Simulation summary

crystal  case  method  remark  core-level Hf 4f7/2 binding-energy shift (relative to the substrate's own line) [eV]
aminated monoclinic HfO2(001), with 3.8 bridging NH2 and 3.8 bridging OH per nm²  surface Hf atom (bonded to 5 O and N, and to S of the adsorbate; 1.3 Å below the adsorbate-free surface's top heavy atom) beside intact adsorbed H2S, coverage 0.95 per nm²  PBEsol ΔSCF on r2SCAN+rVV10 geometries  its lab check passed, but had no case like this; the surface is metastable, as it has a lower form; less sure for a transition metal in a compound  -0.18